Simulation summary

[the mean of r2SCAN and BEEF-vdW] O-covered W(110) prepared by dosing 1000 L of O2 at 350 K: adsorption energy of the last O atoms = -3.38 eV, mean O adsorption energy = -3.85 eV